DFT results

At the mBEEF level, Zn4Pb3SiAs8 (C2) shows a N(E) within ~0.4 eV of E_F of 0.125 states/eV per atom.
According to LAK, SnMoSeTe3 (P-6m2) has a N(E) within ~0.4 eV of E_F of 0.286 states/eV per atom.
According to r2SCAN meta-GGA, W2Se (C2/m) has a N(E) within ~0.4 eV of E_F of 0.550 states/eV per atom.
At the DFT (PBEsol) level, W3VMn8 (P3m1) (+2.4% biaxial strain in the (0001) plane) shows a N(E) within ~0.4 eV of E_F of 1.394 states/eV per atom, an E(ε) − E(0) of 21.15 meV/atom and an avg. in-plane stress (+ = tension) of 11.56 GPa.
According to HISS, TiCoNiAl (F-43m) has a N(E) within ~0.4 eV of E_F of 0.156 states/eV per atom and a spin polarization ratio near the Fermi energy of 99.92 %.
According to DFT (PBEsol), UCo2Ge2 (P4/mmm) (remark: doubtful) has a N(E) within ~0.4 eV of E_F of 1.635 states/eV per atom.
At the r²SCAN+D3(BJ) level, ordered Ge0.25Sn0.75S1.5Te0.5 (P3m1) shows a N(E) within ~0.4 eV of E_F of 0.235 states/eV per atom.
At the HSE06 hybrid DFT level, Zr2Ti2Fe2As3 (Imm2) shows a N(E) within ~0.4 eV of E_F of 0.392 states/eV per atom, a spin polarization ratio near the Fermi energy of -25.02 % and a maximum site-projected spin moment of 2.816 μB.
At the TASK level, Ru3Pd3Al5Sn (Cmm2) (-1% biaxial strain in the (001) plane) shows a N(E) within ~0.4 eV of E_F of 0.225 states/eV per atom.
At the vdW-DF2 level, HfTiNi2Cu2In2 (I-4) shows a N(E) within ~0.4 eV of E_F of 0.599 states/eV per atom.
At the HSE06 hybrid DFT level, TiRuSi (Pnma) (+1% uniaxial strain along [010]) (remark: doubtful: the average over energy may be far from the value at the Fermi level itself, and can even change the other way) shows a N(E) within ~0.4 eV of E_F of 0.201 states/eV per atom.
At the DFT-LDA level, ordered ScAs0.5Sb0.5 (P4/mmm) shows a N(E) within ~0.4 eV of E_F of 0.181 states/eV per atom.
At the SOGGA11 level, Cu2WS5 (C2/m) shows a N(E) within ~0.4 eV of E_F of 0.465 states/eV per atom.
According to GAM, Ta4RuCo7 (P2/m) has a N(E) within ~0.4 eV of E_F of 1.378 states/eV per atom, a spin polarization ratio near the Fermi energy of -22.50 % and a maximum site-projected spin moment of 1.241 μB.
According to WC, Co2Cu3NiAl6 (Pm) (+1.5% uniaxial strain along [001]) has a N(E) within ~0.4 eV of E_F of 0.382 states/eV per atom.
According to HSEsol, Ta2TiNb12 (I4/m) (-2.25% uniaxial strain along [001], other dimensions held) has a N(E) within ~0.4 eV of E_F of 1.171 states/eV per atom.
At the WC level, CaGaIn (P6_3/mmc) shows a N(E) within ~0.4 eV of E_F of 0.401 states/eV per atom.
At the DFT (PBEsol) level, PdNi5 (C2/m) (no spin) shows a N(E) within ~0.4 eV of E_F of 2.320 states/eV per atom and a ΔE relative to the ferromagnetic (FM) start of 58.00 meV per Ni atom.
At the r2SCAN meta-GGA level, ordered In0.875Al0.125P (Pmm2) (remark: doubtful: the cells may differ in a second way, such as a distortion that only some of them made, so their differences needn't come from the stated change) shows a N(E) within ~0.4 eV of E_F of 0.305 states/eV per atom.
According to r2SCAN meta-GGA, Cd5MnPt6 (Immm) has a N(E) within ~0.4 eV of E_F of 0.255 states/eV per atom, a spin polarization ratio near the Fermi energy of -2.88 %, a G_VRH of 55.78 GPa, a Young's modulus (Voigt–Reuss–Hill average) of 149.9 GPa, a maximum site-projected spin moment of 4.283 μB and a Poisson's ratio from the Hill-averaged bulk and shear moduli of 0.344.
At the HISS level, Fe3Pt12Al (P4/mmm) (+2.25% biaxial strain in the (001) plane) shows a N(E) within ~0.4 eV of E_F of 0.303 states/eV per atom, a spin polarization ratio near the Fermi energy of -18.54 % and a maximum site-projected spin moment of 4.003 μB.
At the r2SCAN meta-GGA level, Ba3ScCa2O9 (P-3m1) shows a N(E) within ~0.4 eV of E_F of 1.288 states/eV per atom.
At the HSE06 hybrid DFT level, ordered InSb0.5As0.5 (P-6m2) shows a N(E) within ~0.4 eV of E_F of 0.345 states/eV per atom.
According to DFT (PBEsol), Sr3RuFe2O9 (P-3m1) (-0.5% biaxial strain in the (11-20) plane) has a N(E) within ~0.4 eV of E_F of 0.397 states/eV per atom, a spin polarization ratio near the Fermi energy of 25.18 %, a maximum site-projected spin moment of 2.761 μB, an E(ε) − E(0) of 0.648 meV/atom and an avg. in-plane stress (+ = tension) of -1.634 GPa.